Simulation summary

We ran PBEsol on the 1:1:1 H/I/SH-terminated Si(111) surface (ε = −2.5%) (remark: counted from the hydrogen-terminated face) and found that its surface stress change Δτ is -0.179 N/m. When orthorhombic ScTlO2 (space group #59) is calculated with r²SCAN+rVV10, the atomic volume is 16 Å³/atom. We ran optB86b-vdW on trigonal LiSbTeO6 (space group #149) and found that its net spin moment is 0.0 μB/atom. We ran r2SCAN on cubic disodium sulfide and found that its bulk modulus K is 31 GPa. In experiments on Na2S (Fm-3m), the bulk modulus is 49.4 GPa (antifluorite, isothermal, literature value used as model input). We ran r2SCAN on trigonal AlBeScC2 (space group #156) and found that its mass density is 3.37 g/cc, its E_compound − E_competing phases is -39 meV atom⁻¹ and its cohesive energy of the solid is 5.87 eV/atom. We ran r2SCAN on tetragonal Rh2NdSb2 (space group #129) and found that its mass density is 9.22 g/cc, its E_compound − E_competing phases is -10 meV atom⁻¹ and its Fermi-level density of states is 0.48 per eV per atom. When orthorhombic LaScO3 (lanthanum scandate) (space group #74) is calculated with r2SCAN, the net spin moment is 0.0 μB/atom. When the (100) facet of CsCl-type GaRh is calculated with r2SCAN, the work function Φ is 4.4 eV. When tetragonal Cu10Y2Sb2H (space group #115) is calculated with r2SCAN, the ΔH_f is -0.3 eV/atom. We ran r²SCAN (Freysoldt) on fourfold vacancy beside Mg in Y2O3 at Δμ(O) = −2 eV and found that its thermal depth of the first trapped electron is 1.75 eV, its first-electron lattice relaxation energy E_rel is 0.883 eV, its effective Hubbard U of the defect is 0.968 eV and its binding energy E_bind is 1.30 eV. We ran r²SCAN+rVV10 on trigonal Cu2CaS2 (space group #164) and found that its ΔH_f is -1.1 eV/atom. When cubic Pb2Pt (space group #225) is calculated with r2SCAN, the mass density is 13.13 g/cc, the E_compound − E_competing phases is 8 meV atom⁻¹, the cohesive energy of the solid is 4.00 eV/atom and the Fermi-level density of states is 0.45 per eV per atom.